{"compound": "In2B3Sb5", "space_group": "R3m, no. 160", "method": "DFT-PBEsol", "remark": "doubtful", "density of states N(E) averaged over approximately E_F ± 0.2 eV [states/eV per atom]": 0.443}